DFT results

## beta-silicon carbide, Ga<sub>Si</sub> center, 3C polytype, charge 0, spin 1/2, about C3v symmetry, nucleus: C with 3 Si at 1.85 to 1.87 Å and 1 Ga at 1.98 Å, 3.29 Å from the atom with the most spin, mean of 3 alike
HSE06 results
isotropic ¹³C hyperfine coupling constant: 2.75 MHz
axial component b of the carbon-13 hyperfine tensor (A∥ = a + 2b): 5.57 MHz
∫(ρ↑ − ρ↓) dV over the atom's Voronoi cell: 0.050 electrons
N<sub>s</sub>↑ − N<sub>s</sub>↓ in the atom's PAW sphere: 0.001 electrons
net p-electron spin within the atom's projector augmented-wave sphere: 0.030 electrons